rSCAN run on ZrHf3Si4 (space group Pmm2), on the lattice of ZrTa3Si4 (remark: doubtful) finished: density of states within about 0.2 eV of the Fermi level = 0.537 states/eV per atom
PET-OMat-S (machine-learned potential) run on Ti4ZrN5 (space group R-3m) (remark: without LO-TO splitting) finished: top optical phonon = 570 cm⁻¹
SevenNet-0 (machine-learned potential) run on AuTaO4 (space group P2/c) finished: bulk modulus = 53 GPa
GGA-PBEsol run on SnZrO3 (space group P4mm) finished: hole mass (harmonic mean over directions) = 0.502 m_e, energy relative to the Pm-3m structure = -99.22 meV/atom